(001)-oriented InSeO₃F surface (P1̄, triclinic), 6.5 Å film by r2SCAN (remark: doubtful: it includes the strain energy of another functional's geometry) -> specific surface energy 0.3 J/m²